DFT results

formula & space group & system & functional & remark & result & experiment \\
\hline
trigonal MoCrN$_2$ & P$\bar{3}$m1 & - & SevenNet-l3i5 (machine-learned potential) & - & VRH shear modulus G 117.2 GPa; E$_{VRH}$ 308.1 GPa; elastic stiffness constant C$_{11}$ 385.3 GPa; elastic stiffness constant C$_{12}$ 196.9 GPa; elastic stiffness constant C$_{13}$ 179.6 GPa; elastic stiffness constant C$_{33}$ 675.0 GPa & - \\
trigonal NaSbTe$_2$ & P3m1 & - & PET-OMat-S (machine-learned potential) & - & VRH shear modulus G 6.51 GPa; E$_{VRH}$ 17.20 GPa; elastic stiffness constant C$_{11}$ 40.77 GPa; elastic stiffness constant C$_{12}$ 25.51 GPa; elastic stiffness constant C$_{13}$ 6.39 GPa; elastic stiffness constant C$_{33}$ 14.92 GPa & - \\
trigonal TiW$_3$NbN$_5$ & P3m1 & - & MACE-MPA-0 (machine-learned potential) & - & lowest zone-centre optic mode frequency (negative when imaginary) 69.86 cm⁻¹ & - \\
rhombohedral ZnMgO$_2$ & R$\bar{3}$m & - & DFT (PBE) & - & hole conductivity effective mass (directional harmonic mean) 1.165 m0 & - \\
orthorhombic SnGaCu$_6$ & Pmm2 & - & WC & doubtful: the k-mesh, or the interpolation on it, may be too coarse & N(E) within ~0.2 eV of E$_F$ 0.282 states/eV per atom & - \\
Mn2NiAuPb2 & R3m & - & revPBE & - & net magnetization 1.33 μB/atom & - \\
rhombohedral ScKSTe & R3m & +1.5% axial strain in the [11$\bar{2}$0] direction & DFT (PBE) & - & lattice parameter a 4.058 angstrom; c-axis lattice parameter 23.36 angstrom; volumetric mass density 3.611 g/cc; average nearest-neighbor distance ⟨d$_{NN}$⟩ 2.863 angstrom; shortest S–neighbor distance in the first coordination shell 2.658 angstrom; longest S bond length in the first coordination shell 2.688 angstrom & - \\
tetragonal Mg$_2$CaLi & P4/mmm & (001) biaxial strain, ε = +2.4% & DFT (PBEsol) & doubtful & total energy per atom referenced to zero strain 3.951 meV/atom & - \\
orthorhombic In$_8$P$_3$As$_5$ & Amm2 & - & SCAN & doubtful: the gap is so narrow that the bands may be inverted & conduction-band effective mass 0.02 m0 & - \\
B2 RuAl & Pm$\bar{3}$m & - & DFT (PBEsol) & - & formation energy per atom -0.61 eV atom⁻¹ & formation enthalpy -120 kJ/mol \\
cubic SrF2 & Fm-3m & - & DFT (PBEsol) & without LO-TO splitting & ω$_{max}$(Γ) 284 cm⁻¹ & highest zone-centre phonon 383 cm⁻¹ (fluorite, 300 K) \\
NaY2FeO6 & R-3 & - & DFT (PBEsol) & - & highest spin magnetic moment among all atomic sites 2.333 μ_B & - \\